DFT results

Compound & Space group & Method & Remark & Result \\
\hline
Nb2WSe4S2 & R3m & r2SCAN+rVV10 & - & elastic constant C11 180 GPa; elastic constant C12 56.5 GPa; elastic constant C13 9.9 GPa; elastic constant C33 49.4 GPa; elastic constant C44 10.9 GPa; elastic constant C14 0.9 GPa \\
C13H16BF2NO3 & P1 & r2SCAN + SOC & - & r2SCAN-calculated gap including spin-orbit effects 2.53 eV \\
CoIr & Pmma & DFT-r2SCAN & - & number of electrons in occupied 3d states per Co atom 7.6; normalized first moment of the occupied Co 3d projected density of states about EF -2.87 eV; number of electrons in occupied 5d states per Ir atom 8.0; normalized first moment of the occupied Ir 5d projected density of states about EF -3.67 eV \\
Pb2Cu(OH)4Cl2 & P4mm & DFT-HSE06 & - & calculated energy gap 3.82 eV \\
Li3Rh2PaS6 & C2/m & DFT-r2SCAN & - & magnetization M 0.17 Bohr magnetons per atom \\
BaAg2CrS4 & I-42m & DFT-r2SCAN & - & average QTAIM atomic volume of Ag 21.7 Å³; average QTAIM atomic volume of Ba 26.3 Å³; average QTAIM atomic volume of Cr 10.5 Å³; average QTAIM atomic volume of S 26.6 Å³ \\
KCu2HfBr8 & P-1 & r2SCAN+U+rVV10 & - & formation energy relative to the convex hull 50 meV per atom; ρ_calc 4.56 g/cc; formation energy per atom including spin-orbit coupling -1.157 eV/atom \\
BaSnBr6 & C2/m & r2SCAN+rVV10 & - & me* (7° from [101]) 0.19 m0; electron m* (∥ b) 0.33 m0; me* (8° from [10−1]) 0.41 m0 \\
Ba3Cu6Ga5 & Immm & DFT-r2SCAN & - & resistivity × MFP, worst axis 34.9 ×10⁻¹⁶ Ω m² \\
ordered Ta2.5Nb0.5Ir & P-4m2 & DFT-r2SCAN & - & B0 256 GPa \\
C11H10AgN3O3 & P2/c & r2SCAN+rVV10 & - & average volume per atom 9.7 A^3/atom \\
YSc2Pt & Cmcm & DFT-r2SCAN & - & Sc–Pt nearest-neighbor distance 2.73 angstrom; Y–Pt nearest-neighbor distance 2.87 angstrom \\
cobalt pyroarsenate & P1 & r2SCAN+U & - & number of electrons in occupied 2p states per O atom 5.1; O 2p-band center vs. VBM (occupied states) -3.40 eV \\
CaMg3Si4O12 & C2 & DFT-HSE06 & - & calculated smallest direct band-gap energy Eg,dir 6.74 eV; calculated fundamental gap including spin–orbit effects 6.73 eV \\
TiWCr & I4mm & DFT-r2SCAN & - & number of electrons in occupied 3d states per Ti atom 2.9; normalized first moment of the occupied Ti 3d projected density of states about EF -1.53 eV; number of electrons in occupied 5d states per W atom 5.0; normalized first moment of the occupied W 5d projected density of states about EF -2.26 eV; number of electrons in occupied 3d states per Cr atom 5.3; normalized first moment of the occupied Cr 3d projected density of states about EF -1.52 eV \\
Hf2Ni2InSb & Pm & DFT-r2SCAN & - & E_form -0.62 eV/atom \\
Sc2W3O12 & P2/c & DFT-r2SCAN & - & atomisation energy per atom including spin-orbit effects 6.58 eV/atom \\
K2NiZr2F12·6H2O & P21/c & r2SCAN+U & - & mh* along a 5.8 m0 \\
Y2Sc3Ru2 & C2/m & DFT-r2SCAN & - & Sc–Ru nearest-neighbor distance 2.67 angstrom; Y–Ru nearest-neighbor distance 2.88 angstrom \\
CaPaCl6 & R-3 & r2SCAN+rVV10 & - & number of electrons in occupied 6d states per Pa atom 2.1; number of electrons in occupied 5f states per Pa atom 1.8; Pa 5f-band center vs. VBM (occupied states) -1.58 eV; number of electrons in occupied 3p states per Cl atom 5.4; Cl 3p-band center vs. VBM (occupied states) -4.01 eV \\
C24H22Mn3N28 & C2 & r2SCAN+rVV10 & - & opposite-spin valence band edge below the VBM 0.41 eV; CBM offset between the two spin channels 0.04 eV \\
NbVCr & Imma & DFT-r2SCAN & - & bare Drude plasma energy 4.04 eV; lowest principal unscreened plasma frequency 3.82 eV; ħω of the lowest plasmon 10.24 eV; total solar absorptance of an opaque surface 38 %; fraction of daylight transmitted by a 10-nm-thick film 10 %; width of the hyperbolic region 0.00 eV \\
WCo2Pt & I-4m2 & DFT-r2SCAN & metallic, and in good metals electrons carry most of the heat & Pugh's ductility index (B/G) 2.14; longitudinal speed of sound 5.10 km/s; transverse acoustic velocity 2.74 km/s; mean sound velocity vm 3.06 km/s; θ_Debye 387 K; κ_min 1.1 W/m·K \\
ZrZnAl & P63/mmc & DFT-r2SCAN & - & DOS(EF) 0.33 per eV per atom \\